First-principles data

Compound  Symmetry  Theory  Remark  Excess enthalpy over a mechanical mixture of P-42m NaSr2LaTi4O12 and P-42m NaPb2LaTi4O12 [meV/atom]
NaSrPbLaTi4O12  P-42m  PBE  doubtful: the cell and its end members may not have kept one structure  1.446